Computed values

Y-Pt-Al compound YPt5Al2 in I4/mmm, #139, (100) slab, 10.2 Å slab; DFT-r2SCAN; mean nearest-neighbour (NN) spacing: 2.606 angstrom; distance between the top and bottom atomic planes of the slab: 8.566 angstrom; separation of the closest pair of atoms: 2.474 angstrom
Nb-Rh-Pt compound NbRhPt3, slab model of the (001) surface, t_film ≈ 8 Å, surface ∥ parent {110}_tet, V replacing the outermost Nb; DFT-PBEsol; mean nearest-neighbour (NN) spacing: 2.582 angstrom; thickness d from the bottommost to the topmost atom: 5.711 angstrom; nearest-neighbor distance between a substituted site and the rest of the film: 2.510 angstrom
Nb-W-Mo compound Nb8W2Mo in C2/m, #12, (001) slab, 12.2 Å slab; DFT-PBEsol; mean nearest-neighbour (NN) spacing: 2.673 angstrom; distance between the top and bottom atomic planes of the slab: 11.07 angstrom; separation of the closest pair of atoms: 2.540 angstrom
Rh-Co-Pt compound Rh6CoPt2 in C2/m, #12, (100) slab, 16.2 Å slab; DFT-r2SCAN; mean nearest-neighbour (NN) spacing: 2.627 angstrom; distance between the top and bottom atomic planes of the slab: 15.36 angstrom; separation of the closest pair of atoms: 2.521 angstrom